{"compound": "Cu2Al2Te3Se", "space_group": "C2, #5", "method": "DD-r²SCANH with spin-orbit coupling", "calculated electronic band gap [eV]": 2.07}
{"compound": "ScInO3", "space_group": "R-3", "method": "HSE06+D3", "calculated electronic band gap [eV]": 5.07}